According to r²SCAN, a single F atom inserted into amorphous Ti₄₂C₁₇N₄₁ (in one cell, at the highest saddle of the easiest endless path, with nearby atoms Ti 2.05, Ti 2.13, Ti 2.28, Ti 2.36 Å away) (remark: a learned potential made the glass; no mode is imaginary here, as the unstable one also moves the host) has a frequency of the lowest of three localized F vibrations with the host held fixed of 163 cm⁻¹, a median of the three fluorine vibration frequencies in the frozen-host approximation of 395 cm⁻¹ and a F vibrational frequency (frozen host, highest of three modes) of 423 cm⁻¹.

According to rev-vdW-DF2, atomic F on the Pd(111) surface (1.7 F atoms/nm², most stable site) has a frequency ν of the softest of the three localized F modes with the host held fixed of 93 cm⁻¹, a frequency ν of the second stiffest of the three localized F modes with the host held fixed of 111 cm⁻¹ and a F vibrational frequency (highest of three modes, frozen lattice) of 288 cm⁻¹.

At the rev-vdW-DF2 level, atomic fluorine adsorbed on the aluminum-terminated (100) surface of NiAl (least tightly bound of 7 adsorbed F per cell (10.6 per nm²), on its energetically most favorable site, with the others kept on the surface) (remark: metastable, as a structure with a displaced host atom lies lower) shows a frequency ν of the softest of the three localized F modes with the host held fixed of 47 cm⁻¹, a frequency ν of the second stiffest of the three localized F modes with the host held fixed of 99 cm⁻¹ and a F vibrational frequency (highest of three modes, frozen lattice) of 577 cm⁻¹.

At the r²SCAN level, an extra F atom in amorphous Ru37Ta37N26 (in one cell, at the highest saddle of the easiest endless path, with nearby atoms Ta 2.09, Ta 2.17, N 2.40 Å away) (remark: a learned potential made the glass; no mode is imaginary here, as the unstable one also moves the host) shows a frequency of the lowest of three localized F vibrations with the host held fixed of 261 cm⁻¹, a median of the three fluorine vibration frequencies in the frozen-host approximation of 334 cm⁻¹ and a F vibrational frequency (frozen host, highest of three modes) of 451 cm⁻¹.